Simulation summary

NaYRuH6 (F-43m) by N12 → theoretical smallest direct gap 2.594 eV
orthorhombic ordered Al0.5In0.5N (#26) by r2SCAN → theoretical smallest direct gap 1.797 eV; vs experiment: Al0.5In0.5N (alloy, wurtzite, P63mc): optical gap = 2.56 eV (film, sputtered on sapphire, degenerate n-type 10^20-10^21 cm-3, Burstein-Moss shifted)
tetragonal BeMgSe2 (#115) by r2SCAN+D4 → theoretical smallest direct gap 3.297 eV
trigonal ordered Hf0.5Ti0.5S2 (#164), (0001) plane strained biaxially by +3.6% by rev-vdW-DF2 → theoretical smallest direct gap 0.245 eV
rhombohedral KNa2BiBr6 (#146), (0001) plane strained biaxially by +0.8% by revTPSS → theoretical smallest direct gap 3.901 eV
tetragonal Cs2ZnGeTe4 (#121), using the Cs2ZnSnTe4 cell parameters by HSE06 → theoretical smallest direct gap 1.972 eV
rhombohedral ordered AlSe0.5S0.5 (#160) by r2SCAN+rVV10 → theoretical smallest direct gap 2.781 eV
trigonal Cd4HgZnS6 (#156), using the Cd4HgZnSe6 cell parameters by r2SCAN → theoretical smallest direct gap 0.827 eV
BiSb3Se4Te2 (Cm) by r2SCAN0 → theoretical smallest direct gap 1.132 eV
tetragonal ordered Mg0.5Hg0.5PbP2 (#82) by r2SCANh → theoretical smallest direct gap 0.313 eV
monoclinic ordered Sn0.5Si0.5PbO4 (#12) by HSE06 → theoretical smallest direct gap 1.580 eV, hole mass (harmonic mean over directions) 1.709 m_e
TiGe3O8 (C2/m), on the lattice of SnGe3O8 by r2SCAN+SOC → theoretical smallest direct gap 2.244 eV
monoclinic LaHS2 (#11) by PBEsol → theoretical smallest direct gap 2.277 eV
trigonal ordered In0.25Al0.75Sb0.75As0.25 (#156) by HSE06 → theoretical smallest direct gap 0.375 eV
tetragonal RbKCdTe2 (#119) by HSE06 → theoretical smallest direct gap 1.334 eV
tetragonal Rb2ZnGeSe4 (#121), (100) plane strained biaxially by -2% by BEEF-vdW → theoretical smallest direct gap 1.976 eV